α-cristobalite SiO₂(101) surface with a single-silanol density of 4.9 nm⁻², reaction B-O-H* + HfCl4 → B-O-HfCl3* + HCl (next cycle's ligand exchange; following O-H* + BCl3 → O-BCl2* + HCl and then O-BCl2* + H2O → O-BCl(OH)* + HCl and then O-BCl(OH)* + H2O → O-B(OH)2* + HCl; the grafted B is bonded to one O of the surface), 1.63 nm² cell
functional: transition-state theory on RPBE//r²SCAN+rVV10
remark: r2SCAN+rVV10 missed its lab check on barriers; the products lie above the transition state
decadic logarithm of the rate per available site in 1/s, from the gas phase over the barrier, at 1 Torr and 200 °C: -7.5
decadic logarithm of the rate per available site in 1/s, from the gas phase over the barrier, at 1 Torr and 300 °C: -6.1
decadic logarithm of the rate per available site in 1/s, from the gas phase over the barrier, at 1 Torr and 400 °C: -5.0

stepped Si(001)-(2×1) with rebonded SB steps, H-terminated except at the reaction site, reaction SiHCl3(g) → SiHCl2* + Cl* (dissociative adsorption) at the two atoms of the upper terrace's last dimer (bare Si and bare Si), 4.73 nm² cell
functional: transition-state theory on rev-vdW-DF2//r²SCAN+rVV10
remark: r2SCAN+rVV10 missed its lab check on barriers; a bare dimer is flat rather than buckled in some state
decadic logarithm of the rate per available site in 1/s, from the gas phase over the barrier, at 1 Torr and 400 °C: 1.4
decadic logarithm of the rate per available site in 1/s, from the gas phase over the barrier, at 1 Torr and 600 °C: 1.4
decadic logarithm of the rate per available site in 1/s, from the gas phase over the barrier, at 1 Torr and 800 °C: 1.5
decadic logarithm of the rate per available site in 1/s, from the gas phase over the barrier, at 1 Torr and 1000 °C: 1.5
log10 of the rate constant in s⁻¹ from the adsorbed state at 400 °C: 10.1
log10 of the rate constant in s⁻¹ from the adsorbed state at 600 °C: 10.4

clean Si(001)-2×1 whose outermost atomic layer is Ge, reaction SiHCl3(g) → SiHCl2* + Cl* (dissociative adsorption; the two halves go to the two atoms of one dimer) at whichever two nearby dimer atoms give the lowest path (bare Ge and bare Ge), 2.36 nm² cell
functional: transition-state theory on r²SCAN+rVV10
remark: this method missed its lab check on barriers
decadic logarithm of the rate per available site in 1/s, from the gas phase over the barrier, at 1 Torr and 400 °C: 0.7
decadic logarithm of the rate per available site in 1/s, from the gas phase over the barrier, at 1 Torr and 600 °C: 0.8
decadic logarithm of the rate per available site in 1/s, from the gas phase over the barrier, at 1 Torr and 800 °C: 0.9
decadic logarithm of the rate per available site in 1/s, from the gas phase over the barrier, at 1 Torr and 1000 °C: 1.0
log10 of the rate constant in s⁻¹ from the adsorbed state at 400 °C: 9.0
log10 of the rate constant in s⁻¹ from the adsorbed state at 600 °C: 9.6